First-principles data

[HSEsol] Mg3Hg4Cd8InS16 (P-4m2): net magnetic moment = 0.00 μB/atom
[r²SCAN] perovskite BaZrS3 (Pnma): electronic permittivity by r2SCAN = 8.29
[r²SCAN] Sc₄V₆C₉ (scandium vanadium carbide) (C2/m, monoclinic), (001) surface: surface energy = 1.67 J/m2
[r²SCAN] BiVO4 (P-4), (001) surface: surface energy = 0.34 J/m2
[r²SCAN] Co3Al (Pm-3m): volume = 11.5 Å³/atom
[r²SCAN+U] Ca4Ni4CrO3(PO4)(P2O7)3 (P1) (remark: the magnetic order is undecided): largest atomic moment = 1.75 μB, magnetisation = 0.07 T, lead of parallel spins over the best other order = -18 meV per magnetic atom
[r²SCAN] CaTi₂Ta₄N₁₀ (calcium titanium tantalum nitride) (Amm2, orthorhombic), He at an interstitial site (remark: in a cell of 34 atoms): binding energy of one added He atom = -0.48 eV, volume that one added He atom takes up = 1.0 Å³
[r²SCAN] Zr-Ga compound ZrGa (Cmcm, orthorhombic), (010) surface, slab: large: adsorption energy of F by r2SCAN = -2.33 eV
[r²SCAN] Y₄GaTe₃ (yttrium gallium telluride) (P4₁22, tetragonal): volume = 28.9 Å³/atom
[r²SCANh] In15SnSi7O36(PO4) (Pm): formation energy = -2.19 eV/atom
[r²SCAN] Co₃Ni₂BeGe₃ (cobalt nickel beryllium germanide) (P6₃/mcm, hexagonal) (remark: the magnetic order is undecided): largest atomic moment = 0.80 μB, magnetisation = 0.27 T, size of the spin polarisation at Fermi level = 24 %, lead of parallel spins over the best other order = 1 meV per magnetic atom
[r²SCAN] AsIr₁₆O₄₈Y₇ (Cm, monoclinic): volume = 12.3 Å³/atom
[the study of a defect in DD-RSH-CAM (with r²SCAN+rVV10's lattice and size correction)] In2Ga7AlAs10 (P1), interstitial H: defect's donor level by DD-RSH-CAM, below the conduction-band bottom = 0.70 eV, defect's acceptor level by DD-RSH-CAM, above the valence-band top = 0.80 eV, defect's deepest level by DD-RSH-CAM, from the nearer band edge = 0.70 eV, formation energy of interstitial H⁺ at the valence-band top, from H2 gas, by DD-RSH-CAM = 1.33 eV
[r²SCAN] Ru₄Si₃ (ruthenium silicide) (Pnma, orthorhombic): elongation of the equilibrium shape = 1.02, flatness of the equilibrium shape = 1, share of the equilibrium shape on its main form of face = 32 %, mean surface energy of the equilibrium shape = 2.19 J/m², formation energy of a 5 nm particle = -0.333 eV per atom, sphericity of the equilibrium shape = 0.94
[r²SCAN] B₄Bi₂O₁₀Sr (P1̄, triclinic): shear modulus = 34 GPa, Young's modulus = 86 GPa
[r²SCAN] Cs-Y-Au compound CsY₁₈Au₃₈ (P4/mmm, tetragonal): volume = 21.7 Å³/atom
[r²SCAN] Th-Al compound ThAl₃ (Pm3̄m, cubic), (210) surface (remark: perhaps lowered by a distortion): surface energy = 0.98 J/m2
[HSE06] HfTa₂O₇ (hafnium tantalum oxide) (C2/c, monoclinic): calculated least direct gap = 5.02 eV
[r²SCAN+rVV10] Mg4MnO5 (I4/m): electrons' distance to the next band at their edge = 0.75 eV, holes' least distance to the next band, among the states near their edge = 0.16 eV, hole mass in the lightest direction = 1.09 mₑ, distance from the holes' edge to the other spin's = 0.00 eV, holes' distance to the next band at their edge = 0.25 eV
[r²SCAN] Cu₂PtI₃ (copper platinum iodide) (Imm2, orthorhombic): net magnetic moment = 0.00 μB/atom
[r²SCAN] Al₂CaN₄Si (P3₁21, trigonal), (0001) surface (remark: may be polar): surface energy = 2.78 J/m2
[HSE06] In2HfN2 (P-3m1): calculated band gap = 0.91 eV
[r²SCAN+rVV10] BiAuSe₂ (bismuth gold selenide) (P2/m, monoclinic): net magnetic moment = 0.00 μB/atom
[r²SCAN] HgCrO4 (P21/c): bulk modulus = 28 GPa